Computed values

At the MACE-MPA-0 (machine-learned potential) level, iron(III) niobate (Cmmm) (remark: not the ground state) shows a bulk modulus of 197 GPa.